Computed values

C16H30Si2 in P-1, at 1 GPa / HSE06+D3(BJ) / computed direct band gap: 4.913 eV / directionally averaged hole effective mass (harmonic mean): 2.658 m0
ordered AgInTe1.5S0.5 in C2 / evGW0@PBEsol / computed direct band gap: 0.764 eV
Ag2CdSiSe2Te2 in Fmm2 / HSE06 / computed direct band gap: 1.044 eV
C8H6S2 in P21/c, shear strain of +3.6% between the [001] and [010] directions / CAM-B3LYP / computed direct band gap: 6.257 eV